DFT results

- cubic FeSeS (#198): HSE calculated widest band gap in the vicinity of the Fermi level 1.903 eV, calculated HOMO-LUMO energy gap ΔEHL 1.903 eV
- monoclinic niobium iridium palladium silicide (Nb4IrPd3Si4) (#6), neutral Pd antisite on the Nb site (site 2 of 4), 24-atom cell, chemical potentials of the pure elements: GGA-PBEsol formation energy 0.9 eV